Computed values

r²SCAN gives Ag3In4Sn (#99) a volume per atom of 22.1 Å3/atom.
MS-B86bl predicts that La2Ni3 (#164) has a formation energy per atom of -0.23 eV/atom.
OFR2 predicts that Mn2Hf3Si4 (#12) (+2.25% (001) biaxial strain, out-of-plane dimension fixed) has a calculated E_gap of 0.00 eV.
PBEsol predicts that Nb3TiB2Sn2 (#156) has a DOS within ~0.2 eV of E_F of 0.476 states/eV per atom, a polycrystalline shear modulus in the Voigt-Reuss-Hill approximation of 87.22 GPa, a polycrystalline Young's modulus (Hill) of 220.2 GPa, a C11 of 241.6 GPa, a C12 of 98.91 GPa and a C13 of 112.2 GPa.
SevenNet-l3i5 (machine-learned potential) gives NiCr2SnO6 (R3) (+1.5% biaxial strain in the (11-20) plane, other dimensions held) a ΔE vs. the undeformed cell of 5.738 meV/atom and an average in-plane normal stress (+ tensile, − compressive) of 5.485 GPa.
HSE06 gives YbFe2Ge2 (#139) (alternating spin-up and spin-down (110) planes) a DOS within ~0.4 eV of E_F of 0.223 states/eV per atom, a largest atomic spin magnetic moment of 3.129 Bohr magnetons and a ΔE relative to the FM-initialized calculation of -41.75 meV per Fe atom.
PBEsol predicts that Mg4CdHgS6 (#10) has an average electron effective mass of 0.27 mₑ.
vdW-DF-C09 predicts that C4H12Br6O4Ta2 (#2) (-3% (001) biaxial strain) has a calculated E_gap of 2.46 eV.
PBEsol gives Nb2Co3Al (#123) (+3% (110) biaxial strain) a volume per atom of 13.2 Å3/atom.
PBEsol+DMFT predicts that Co2Ni2GeSi (#99) has a highest long-lived on-site d-electron moment in the paramagnetic (PM) phase of 0.396 Bohr magnetons, a largest unscreened (instantaneous) d-shell local moment of 1.410 Bohr magnetons and a quasiparticle mass enhancement of 1.565.
rSCAN predicts that Ta3As2 (P4/m) has a DOS within ~0.4 eV of E_F of 0.473 states/eV per atom.
N12 predicts that chromium diarsenide (#34) (at 10 GPa) has a net magnetic moment μ of 0.00 μ_B/atom.
r²SCAN gives GeSn11 (#157) a lattice parameter along the a axis of 7.925 Å, a lattice constant c of 7.538 Å, a crystallographic density D_x of 5.583 g/cm^3, an average distance from each atom to its closest neighbor of 2.763 Å, a shortest Ge–X distance (X in the first shell) of 2.673 Å and a maximum first-shell Ge–neighbour separation r_max of 2.680 Å.
r²SCAN predicts that AuPd3 (Cmmm) (at 6 GPa) has a lattice parameter along the a axis of 5.544 Å, a lattice parameter b of 7.861 Å, a lattice constant c of 2.769 Å, a crystallographic density D_x of 14.20 g/cm^3, an average distance from each atom to its closest neighbor of 2.769 Å and a shortest Au–X distance (X in the first shell) of 2.769 Å.
BLYP gives Ti2RuNiBi2 (#122) a calculated E_gap of 0.36 eV.
r²SCAN predicts that RbCrSe2 (#15) has a formation energy per atom of -0.96 eV/atom.
MACE-MPA-0 (machine-learned potential) predicts that La4Ge2SSe (#74) (Imma ordered phase, 46% dissimilar pairs) has a volume per atom of 29.3 Å3/atom.
HSE06 gives RbVN2 (Fd-3m) a lowest Γ-point phonon frequency excluding acoustic modes (imaginary reported as negative) of -48.81 cm⁻¹.
HSE06 gives mercury tungstate (#88) a calculated E_g (direct) of 3.519 eV.
r²SCAN predicts that Sr3Ta2TiO9 (#164) has a volume per atom of 12.8 Å3/atom.
PBEsol predicts that WMo4Ni (P3m1) has a lattice parameter along the a axis of 2.722 Å, a lattice constant c of 13.93 Å, a crystallographic density D_x of 11.63 g/cm^3 and an average distance from each atom to its closest neighbor of 2.678 Å.
PBEsol gives brannerite-type zinc metavanadate (+3% (010) biaxial strain) a direction-averaged hole mass m_h (harmonic mean) of 1.429 mₑ, a ΔE vs. the undeformed cell of 4.227 meV/atom and an average in-plane normal stress (+ tensile, − compressive) of 1.893 GPa.
r²SCAN gives Sr2Au2PAs (#187) ([11-20] axis strained uniaxially by +1.2%) a ΔE vs. the undeformed cell of 1.328 meV/atom and a stress along the uniaxial loading direction (positive for tension) of 1.508 GPa.
r2SCAN+rVV10 predicts that TaMoNiAl (F-43m) has a DOS within ~0.2 eV of E_F of 0.344 states/eV per atom and a mean Fermi speed of 2.261 10⁵ m/s.